First-principles data

Task: estimate the AM05 result for RbFeO6Cl (P312).
Answer: lowest optical phonon at the zone centre (negative if imaginary) -51.70 cm⁻¹

Q: What does r2SCAN+rVV10 give for orthorhombic Cd1 Pb3 S1 Se3 (Imm2, no. 44)?
A: The lowest optical phonon at the zone centre (negative if imaginary) is 27.16 cm⁻¹.

Q: What does PET-MAD-S 1.6 (machine-learned potential) give for tetragonal lead(IV) oxide (I4₁/amd, no. 141) ((100) in-plane biaxial strain of +3%)?
A: The lowest optical phonon at the zone centre (negative if imaginary) is 84.08 cm⁻¹.

Q: What does HSE06 give for tetragonal Nb1 Re2 Zr1 (P4/mmm, no. 123)?
A: The lowest optical phonon at the zone centre (negative if imaginary) is 127.8 cm⁻¹.

Q: What does r²SCAN give for trigonal Al3 B1 P3 Sb1 (P3m1, no. 156)?
A: The lowest optical phonon at the zone centre (negative if imaginary) is 51.91 cm⁻¹.

Task: estimate the PBEsol result for tetragonal As1 Cu1 Ga1 Zn4 (P4/mmm, no. 123).
Answer: lowest optical phonon at the zone centre (negative if imaginary) 71.50 cm⁻¹

Q: What does MACE-MPA-0 (machine-learned potential) give for monoclinic Bi1 La1 O2 Se1 (P2₁/m, no. 11)?
A: The lowest optical phonon at the zone centre (negative if imaginary) is 54.02 cm⁻¹.

Task: estimate the HSE06 result for rhombohedral Mn1 O2 Pd1 (R-3m, no. 166) (remark: doubtful: the run may have ended in a false, metastable or unconverged electronic or spin state).
Answer: lowest optical phonon at the zone centre (negative if imaginary) -1332 cm⁻¹

Task: estimate the PBEsol result for tetragonal Ga2 In5 N7 (I-4m2, no. 119).
Answer: lowest optical phonon at the zone centre (negative if imaginary) 62.27 cm⁻¹

Q: What does PBEsol give for orthorhombic C6 Ge1 Si5 (Pmm2, no. 25)?
A: The lowest optical phonon at the zone centre (negative if imaginary) is 169.1 cm⁻¹, the mean lattice thermal conductivity at 300 K is 182.9 W/(m K) and the mean lattice thermal conductivity at 300 K with a single isotope of each element is 225.8 W/(m K).

Q: What does r²SCAN give for orthorhombic Mg4 S2 Se3 Zn1 (Imm2, no. 44)?
A: The lowest optical phonon at the zone centre (negative if imaginary) is 52.68 cm⁻¹, the mean electronic relative permittivity is 4.389 and the long-wavelength refractive index (mean over directions) is 2.095.

Task: estimate the PBEsol result for hexagonal B4 Ca1 Ti1 (P6/mmm, no. 191).
Answer: lowest optical phonon at the zone centre (negative if imaginary) 216.7 cm⁻¹, resistivity from phonons at 300 K (in the basal plane) 11.25 μΩ cm, resistivity from phonons at 300 K (along c) 19.71 μΩ cm, electron-phonon coupling constant λ 0.320 and electrons' mean free path at 300 K 11.40 nm